[DD-PBE0] oxygen interstitial in low-density a-InGaZnO₄ with a density of 4.75 g cm⁻³, at a site where it rests at charge 0 as a peroxide ion, with O bonded to In at 2.17 Å, In at 2.25 Å, and O bonded to Zn at 2.09 Å, In at 2.16 Å (remark: a learned potential made the glass; not checked against measurements, and a related check on crystals missed; one site in one model; includes a lasting rearrangement of the glass): (0/-2) defect level below the bottom of the conduction band = 1.59 eV, (0/-2) defect level above the top of the valence band = 2.72 eV